Q: What does HSE06 give for Th2CeN4 in Pbam, no. 55?
A: The calculated band gap is 1.88 eV.

Q: What does r2SCAN give for Nb2PaRbO8 in P-3m1, no. 164?
A: The electrons per atom (filled shells, Nb 4d) is 2.6, the band centre from the valence band top (filled shells, Nb 4d) is -2.53 eV, the electrons per atom (filled shells, O 2p) is 4.7 and the band centre from the valence band top (filled shells, O 2p) is -1.55 eV.

Q: What does r²SCAN+rVV10 give for C16H11Cl7CoN3 in P-1?
A: The electrons per atom (filled shells, H 1s) is 0.7, the band centre from the valence band top (filled shells, H 1s) is -6.17 eV, the electrons per atom (filled shells, Cl 3p) is 5.3 and the band centre from the valence band top (filled shells, Cl 3p) is -2.20 eV.

Task: estimate the r²SCAN shifted to the HSE06 gap result for PbCs2F4 in I4/mmm, no. 139.
Answer: refractive index at long wavelengths 1.62, electronic permittivity 2.62, refractive index at 589 nm 1.65, birefringence at long wavelengths 0.005, birefringence at 589 nm 0.010 and Abbe number 33

Q: What does r2SCAN give for AuIrNi2 in P4/mmm, no. 123?
A: The nearest neighbours (Ni–Ir) is 2.56 Å and the nearest neighbours (Au–Au) is 2.71 Å.

Q: What does HSE06 give for Cu2Rb6O5 in Cm, no. 8?
A: The calculated least direct gap is 2.75 eV.

Q: What does r2SCAN give for V3Na2SeS6 in Amm2, no. 38?
A: The nearest neighbours (V–S) is 2.37 Å, the nearest neighbours (Se–S) is 2.49 Å and the nearest neighbours (Na–Se) is 2.83 Å.

Q: What does r2SCAN give for Al3CuMg in Pnma, no. 62?
A: The permittivity at 633 nm (ε1) is -16 and the permittivity at 633 nm (ε2) is 42.